MgIn (P4/mmm), spin-orbit: if heavy; DFT-r2SCAN; r2SCAN electron-phonon resistivity at 300 K in the lowest-resistivity direction, including any SOC correction 5.10 uOhm cm; maximum-to-minimum directional resistivity ratio from r2SCAN with any spin-orbit coupling correction 1.22; ρph(77 K) from Ziman's formula (r2SCAN, with any SOC correction) 1.09 uOhm cm; temperature coefficient of the phonon-limited resistivity at 300 K (r2SCAN, with any spin-orbit correction) 0.347 % per K; electron momentum relaxation time at 300 K (Drude model) 9.7 fs; unscreened plasma frequency ωp from the r²SCAN functional 9.63 eV
hexagonal zirconium beryllium carbide (ZrBeC) (P6₃/mmc), spin-orbit: if heavy; DFT-r2SCAN; r2SCAN electron-phonon resistivity at 300 K in the lowest-resistivity direction, including any SOC correction 6.80 uOhm cm; maximum-to-minimum directional resistivity ratio from r2SCAN with any spin-orbit coupling correction 1.27; ρph(77 K) from Ziman's formula (r2SCAN, with any SOC correction) 0.45 uOhm cm; phonon-limited temperature coefficient of resistivity α (300 K) 0.473 % per K; τ_Drude (300 K, r2SCAN, SOC-corrected where applicable) 34.7 fs; ωp (r2SCAN + SOC correction, if any) 4.39 eV
tetragonal erbium yttrium selenide (ErYSe₂) (P4/mmm), spin-orbit: if heavy; DFT-r2SCAN; r2SCAN electron-phonon resistivity at 300 K in the lowest-resistivity direction, including any SOC correction 38.97 uOhm cm; maximum-to-minimum directional resistivity ratio from r2SCAN with any spin-orbit coupling correction 1.00; ρph(77 K) from Ziman's formula (r2SCAN, with any SOC correction) 8.64 uOhm cm; temperature coefficient of the phonon-limited resistivity at 300 K (r2SCAN, with any spin-orbit correction) 0.341 % per K; τ_Drude (300 K, r2SCAN, SOC-corrected where applicable) 2.9 fs; ωp (r2SCAN + SOC correction, if any) 6.59 eV
rhombohedral scandium nitride (Sc₄N₃) (R3̄m); DFT-r2SCAN; r2SCAN electron-phonon resistivity at 300 K in the lowest-resistivity direction, including any SOC correction 16.69 uOhm cm
tetragonal PdCu₃ intermetallic (I4/mmm), spin-orbit: if heavy; DFT-r2SCAN; r2SCAN electron-phonon resistivity at 300 K in the lowest-resistivity direction, including any SOC correction 3.54 uOhm cm; maximum-to-minimum directional resistivity ratio from r2SCAN with any spin-orbit coupling correction 1.06; ρph(77 K) from Ziman's formula (r2SCAN, with any SOC correction) 0.56 uOhm cm; temperature coefficient of the phonon-limited resistivity at 300 K (r2SCAN, with any spin-orbit correction) 0.362 % per K; τ_Drude (300 K, r2SCAN, SOC-corrected where applicable) 39.1 fs; ωp (r2SCAN + SOC correction, if any) 5.89 eV
trigonal Ag₂Al₇ intermetallic (P3̄1m); DFT-r2SCAN; r2SCAN electron-phonon resistivity at 300 K in the lowest-resistivity direction, including any SOC correction 6.51 uOhm cm; electronic contribution to the thermal conductivity at 300 K 110 W m⁻¹ K⁻¹
trigonal Sc₈MoB₁₂O₃ (P3̄m1), spin-orbit: if heavy; DFT-r2SCAN; r2SCAN electron-phonon resistivity at 300 K in the lowest-resistivity direction, including any SOC correction 37.53 uOhm cm; maximum-to-minimum directional resistivity ratio from r2SCAN with any spin-orbit coupling correction 9.19; ρph(77 K) from Ziman's formula (r2SCAN, with any SOC correction) 5.23 uOhm cm; phonon-limited temperature coefficient of resistivity α (300 K) 0.448 % per K; τ_Drude (300 K, r2SCAN, SOC-corrected where applicable) 11.3 fs; ωp (r2SCAN + SOC correction, if any) 2.85 eV
tetragonal Sc₂AsS (I4₁/amd), spin-orbit: if heavy; DFT-r2SCAN; r2SCAN electron-phonon resistivity at 300 K in the lowest-resistivity direction, including any SOC correction 18.65 uOhm cm; maximum-to-minimum directional resistivity ratio from r2SCAN with any spin-orbit coupling correction 1.05; phonon contribution to the electrical resistivity at 77 K (Ziman formula) 2.07 uOhm cm; temperature coefficient of the phonon-limited resistivity at 300 K (r2SCAN, with any spin-orbit correction) 0.383 % per K; τ_Drude (300 K, r2SCAN, SOC-corrected where applicable) 11.1 fs; ωp (r2SCAN + SOC correction, if any) 4.83 eV